DFT results

Task: estimate the r²SCAN+SOC result for AuMg<sub>2</sub>Pt<sub>5</sub> [Pbam, #55].
Answer: mean density of states in a window of roughly ±0.4 eV centred on E<sub>F</sub> 0.721 states/eV per atom

Task: estimate the HLE17 result for V<sub>Au</sub> (q = 0) in AuCu<sub>4</sub>Gd [F-43m, #216] (simulation box of 24 atoms).
Answer: mean density of states in a window of roughly ±0.4 eV centred on E<sub>F</sub> 1.292 states/eV per atom, spin polarization ratio near the Fermi energy -68.17 %, net spin magnetization integrated over the cell 28.45 μB and maximum atom-resolved spin moment 6.567 μB

Q: What does hybrid DFT (HSE06) give for Sr<sub>Ba</sub> in BaLaSi<sub>2</sub> [P2<sub>1</sub>/m, #11] (sublattice concentration 1/8)?
A: The mean density of states in a window of roughly ±0.4 eV centred on E<sub>F</sub> is 0.545 states/eV per atom.

Task: estimate the DFT (PBEsol) result for Cu<sub>Hf</sub> (6-fold site) in Hf<sub>3</sub>Si<sub>2</sub> [P4/mbm, #127] (sublattice concentration 1/18).
Answer: mean density of states in a window of roughly ±0.4 eV centred on E<sub>F</sub> 0.606 states/eV per atom

Task: estimate the HSE06+D3(BJ) result for Cu<sub>S</sub> (q = 0) in Bi<sub>2</sub>Cu<sub>2</sub>LaO<sub>4</sub>S<sub>2</sub> [I4/mmm, #139] (simulation box of 33 atoms).
Answer: mean density of states in a window of roughly ±0.4 eV centred on E<sub>F</sub> 0.203 states/eV per atom

Q: What does HSE12 give for C<sub>3</sub>NY<sub>8</sub> [R-3m, #166]?
A: The mean density of states in a window of roughly ±0.4 eV centred on E<sub>F</sub> is 0.383 states/eV per atom.

Q: What does DFT (PBEsol) give for a neutral Rh vacancy in V6RhCo [Pm-3] (32-atom cell)?
A: The mean density of states in a window of roughly ±0.4 eV centred on E<sub>F</sub> is 1.130 states/eV per atom.

Task: estimate the DFT (r2SCAN) result for V<sub>Pd</sub> (q = 0) (next to 1 Al, 7 Au and 5 Pd) in AlAu<sub>5</sub>Pd<sub>6</sub> [Immm, #71] (simulation box of 24 atoms).
Answer: mean density of states in a window of roughly ±0.4 eV centred on E<sub>F</sub> 0.349 states/eV per atom